When the (001) La<sub>2</sub>C<sub>2</sub>Cl surface in C2/c, monoclinic (outermost layer Cl, subsurface La) is calculated with r2SCAN, the work function is 2.45 eV.

We ran HSE06 on the (101) SrSnS<sub>3</sub> surface in Pnma, orthorhombic (outermost layer S, subsurface Sr, from the bulk band edges) and found that its electron affinity is 4.59 eV.

We ran r2SCAN on HfZr2N in Cmc21 and found that its states at Fermi level with spin-orbit coupling is 0.60 per eV per atom and its cohesive energy with spin-orbit coupling is 6.53 eV/atom.

When a random alloy of Sc2S0.75Se2.25 in Fddd is calculated with r2SCAN, the formation energy is -2.02 eV/atom.

When Mg on Si's site next to a vacancy of Si in 4H-SiC in P63mc is calculated with HSE06 (remark: Mg_Si–v_Si(-3) can rearrange into a lower defect; Mg_Si–v_Si can rearrange into a lower defect; v_Si can rearrange into a lower defect), the binding energy (positive if they attract) (Mg_Si(-2) + v_Si(-1) → Mg_Si–v_Si(-3)) is -1.04 eV.

When the (001) SrIr<sub>2</sub>GaSi surface in P4/nmm, tetragonal (outermost layer a half layer of Sr, subsurface Si and, on the other side, outermost layer a half layer of Sr, subsurface Ir) is calculated with r2SCAN, the mean surface energy is 1.46 J/m² and the mean tensile surface stress averaged over directions is 1.7 N/m.

We ran r²SCAN+rVV10 with HSE06 band edges on a S substitutional on O (S<sub>O</sub>) in C<sub>2</sub>H<sub>10</sub>N<sub>2</sub>O<sub>6</sub>P<sub>2</sub>Zn<sub>2</sub> in P2<sub>1</sub>/c, monoclinic (site 4e at 0.01 0.67 0.5, in equilibrium with the phases into which the crystal would decompose) and found that its formation energy with Fermi level at valence band top (charge +1) is 1.79 eV, its formation energy with Fermi level at valence band top (charge 0) is 2.92 eV, its formation energy with Fermi level at valence band top (charge -1) is 8.81 eV and its formation energy with Fermi level at valence band top (charge -2) is 13.68 eV.

We ran r²SCAN+rVV10 with HSE06 band edges on Al on Li's site in LiAl(NH2)4 in P21/c (remark: further charges may be stable) and found that its transition level above valence band (+2/+1) is 3.25 eV, its transition level below conduction band (+2/+1) is 1.76 eV, its transition level above valence band (+1/0) is 3.88 eV and its transition level below conduction band (+1/0) is 1.12 eV.